Calculated properties

With r2SCAN+rVV10, we obtain for Ba3PSb (space group P21/c, monoclinic) an elastic constant (C46) of 2.8 GPa.
Calculations on AuCu2GeSe4 (space group I-42m, tetragonal) with DFT-r2SCAN yield an elastic constant (C11) of 87.0 GPa, an elastic constant (C12) of 64.1 GPa, an elastic constant (C13) of 61.2 GPa, an elastic constant (C33) of 83.5 GPa, an elastic constant (C44) of 26.0 GPa and an elastic constant (C66) of 34.4 GPa.
With r2SCAN+rVV10, we obtain for PdPt5Se12 (space group C2/m, monoclinic) an elastic constant (C46) of -5.8 GPa.
Calculations on C5Fe11Mo6 (space group C2/m, monoclinic) with DFT-r2SCAN yield an elastic constant (C44) of 67.3 GPa, an elastic constant (C55) of 110 GPa, an elastic constant (C66) of 97.5 GPa, an elastic constant (C15) of -2.5 GPa, an elastic constant (C25) of -1.3 GPa and an elastic constant (C35) of 4.4 GPa.
With DFT-r2SCAN, we obtain for SrMgAgSi2 (space group I-4m2) an elastic constant (C11) of 122 GPa, an elastic constant (C12) of 31.4 GPa, an elastic constant (C13) of 37.0 GPa, an elastic constant (C33) of 136 GPa, an elastic constant (C44) of 59.0 GPa and an elastic constant (C66) of 39.1 GPa.
With DFT-r2SCAN, we obtain for Ni2Si4Ti3 (space group C2/m, monoclinic) an elastic constant (C11) of 231 GPa, an elastic constant (C12) of 150 GPa, an elastic constant (C13) of 109 GPa, an elastic constant (C22) of 301 GPa, an elastic constant (C23) of 109 GPa and an elastic constant (C33) of 274 GPa.
With r2SCAN+U, we obtain for Na2Ni(SeO4)2·2H2O (space group P-1, triclinic) an elastic constant (C24) of 4.4 GPa, an elastic constant (C25) of 1.5 GPa, an elastic constant (C26) of 7.6 GPa, an elastic constant (C34) of 10.1 GPa, an elastic constant (C35) of -2.2 GPa and an elastic constant (C36) of -1.9 GPa.
Calculations on Ge2In3La3Ru (space group P-62m, hexagonal) with DFT-r2SCAN yield an elastic constant (C11) of 115 GPa, an elastic constant (C12) of 42.7 GPa, an elastic constant (C13) of 53.4 GPa, an elastic constant (C33) of 140 GPa and an elastic constant (C44) of 60.0 GPa.
Calculations on N3SrTi2 (space group Immm, orthorhombic) with DFT-r2SCAN yield an elastic constant (C44) of 117 GPa, an elastic constant (C55) of 63.9 GPa and an elastic constant (C66) of 157 GPa.
With DFT-r2SCAN, we obtain for S5Se2Y5 (space group C2/m, monoclinic) an elastic constant (C44) of 23.2 GPa, an elastic constant (C55) of 36.4 GPa, an elastic constant (C66) of 51.3 GPa, an elastic constant (C15) of -4.6 GPa, an elastic constant (C25) of -2.8 GPa and an elastic constant (C35) of 7.3 GPa.
Calculations on K4Na2Pd(HIO6)2·8H2O (space group P-1) with DFT-r2SCAN yield an elastic constant (C45) of -1.0 GPa, an elastic constant (C46) of 2.6 GPa and an elastic constant (C56) of 0.7 GPa.
With DFT-r2SCAN, we obtain for W5MoCr4 (space group P4/mmm) an elastic constant (C11) of 522 GPa, an elastic constant (C12) of 165 GPa, an elastic constant (C13) of 179 GPa, an elastic constant (C33) of 530 GPa, an elastic constant (C44) of 117 GPa and an elastic constant (C66) of 122 GPa.
Calculations on cubic double perovskite barium gadolinium niobate with DFT-r2SCAN yield an elastic constant (C11) of 289 GPa, an elastic constant (C12) of 72.9 GPa and an elastic constant (C44) of 62.1 GPa.
Calculations on gamma-F6Na2U with r2SCAN+U yield an elastic constant (C11) of 135 GPa, an elastic constant (C12) of 15.0 GPa, an elastic constant (C13) of 42.8 GPa, an elastic constant (C22) of 95.7 GPa, an elastic constant (C23) of 23.2 GPa and an elastic constant (C33) of 81.4 GPa.
With DFT-r2SCAN, we obtain for CoGa2LaRh (space group P21/m, monoclinic) an elastic constant (C11) of 164 GPa, an elastic constant (C12) of 68.2 GPa, an elastic constant (C13) of 86.9 GPa, an elastic constant (C22) of 152 GPa, an elastic constant (C23) of 59.4 GPa and an elastic constant (C33) of 130 GPa.
Calculations on bismuth iodide (space group P-31m, trigonal) with r2SCAN+rVV10 yield an elastic constant (C11) of 26.3 GPa, an elastic constant (C12) of 8.3 GPa, an elastic constant (C13) of 4.9 GPa, an elastic constant (C33) of 17.9 GPa, an elastic constant (C44) of 4.4 GPa and an elastic constant (C15) of 1.9 GPa.